Calculated properties

Formula & Symmetry & Case & Theory & Remark & Result \\
\hline
ordered W$_{0.25}$Mo$_{0.75}$Co & P$\bar{6}$m2 & substitutional Pt impurity at the Co site (next to 6 Co, 3 Mo and 3 W), 25% Pt & PBEsol & - & spin polarization near the Fermi level -9.43 % \\
MnS$_{2}$ & Fd$\bar{3}$m & substitutional Cr impurity at the Mn site, 25% Cr & MS2 & doubtful: the average over energy may be far from the value at the Fermi level itself, and can even change the other way & spin polarization near the Fermi level 55.45 % \\
CaCo2As2 & I4/mmm & Ge substituting for As, 10% Ge & PBE & doubtful: the average over energy may be far from the value at the Fermi level itself, and can even change the other way & spin polarization near the Fermi level 8.96 % \\
NiPS4 & C2/m & sheet, 2 layers & rVV10 & doubtful: differences from other cells or methods may come from unequal k-meshes, smearings or other settings & spin polarization near the Fermi level 57.22 % \\
MnGaGe & P4/nmm & (100) surface, 9.9 Å film & PBE & doubtful & spin polarization near the Fermi level -16.54 % \\
fct FePt & - & (110) surface, 7.6 Å film & PBEsol & doubtful & spin polarization near the Fermi level -52.90 % \\
FeCo4Pd & Cm & - & PBEsol & - & spin polarization near the Fermi level -54.75 %; highest spin magnetic moment among all atomic sites 2.537 μB; alloy formation enthalpy from the Cm parent compounds FeCo$_{5}$ and FePd$_{5}$ 52.58 meV per atom \\
Mo$_{3}$Ru$_{6}$Co & P3m1 & - & PBEsol & - & spin polarization near the Fermi level -2.23 %; highest spin magnetic moment among all atomic sites 1.311 μB \\